| crystal | space group | system | functional | work function Φ [eV] |
|---|---|---|---|---|
| tetragonal NaZr<sub>2</sub>Nb<sub>2</sub>Ge<sub>2</sub>O | P4/nmm | (001) surface | PBEsol | 1.7 |
| NiIrGa2 | Fm-3m | (331) surface, no spin | r2SCAN+rVV10 | 4.8 |
| cubic Y<sub>2</sub>RuRh | Fm-3m | (110) surface | r2SCAN | 3.7 |
| cubic Sr<sub>4</sub>Be<sub>4</sub>Ge<sub>19</sub> | I-43m | (100) surface | r2SCAN | 4.0 |
| hexagonal Ho<sub>3</sub>Er<sub>3</sub>Ta<sub>4</sub>B<sub>20</sub> | P6/mmm | (0001) surface | r2SCAN+rVV10 | 3.5 |
| hexagonal Ti<sub>6</sub>PbC<sub>5</sub> | P6<sub>3</sub>/mmc | (0001) surface | r2SCAN | 4.7 |
| tetragonal SnTe<sub>3</sub> | P4/nmm | (111) surface | r2SCAN | 4.8 |
| tetragonal YZrAs | P4/nmm | (001) surface | r2SCAN | 2.7 |
| Ta3GaGe5 | C2 | (20-1) surface | r2SCAN | 4.4 |
| orthorhombic SrRhO<sub>3</sub> | Pnma | (011) surface | r2SCAN | 4.3 |
| orthorhombic LaCu<sub>3</sub> | Immm | (150) surface | r2SCAN+rVV10 | 3.3 |
| tetragonal V<sub>7</sub>Ir | I4/mmm | (211) surface | r2SCAN | 3.9 |
| trigonal Zr<sub>9</sub>O<sub>2</sub>N<sub>4</sub> | P-3c1 | (10-12) surface | r2SCAN | 3.0 |
| hexagonal Sc<sub>5</sub>Ge<sub>3</sub> | P6<sub>3</sub>/mcm | (11-22) surface | r2SCAN | 3.5 |
| orthorhombic ordered TiGe<sub>1.5</sub>Si<sub>0.5</sub> | Pmma | (113) surface | r2SCAN | 4.5 |
| trigonal K<sub>2</sub>Zr<sub>6</sub>O<sub>6</sub>N<sub>3</sub> | P-31m | (0001) surface | r2SCAN | 2.1 |
| Ge2Nb3Te5 | Pm-3m | (111) surface | r2SCAN | 4.9 |
| Sc2NiAs | Cmcm | (010) surface, no spin | r2SCAN | 4.4 |
| tetragonal CuIn<sub>2</sub>Sn<sub>2</sub> | P4bm | (110) surface | r2SCAN | 4.2 |
| orthorhombic Sc<sub>2</sub>ZrO<sub>4</sub> | Cmcm | (110) surface | r2SCAN | 3.7 |
| monoclinic ScTiCo<sub>2</sub>Si<sub>2</sub> | P2<sub>1</sub>/m | (001) surface | r2SCAN | 3.2 |
| rhombohedral NaZr<sub>3</sub>N<sub>4</sub> | R-3m | (0001) surface | r2SCAN | 2.3 |
| cubic MgRuAl<sub>2</sub> | Fm-3m | (100) surface | r2SCAN | 3.7 |
| monoclinic Pd<sub>5</sub>Ge<sub>2</sub> | C2/c | (110) surface | r2SCAN | 4.7 |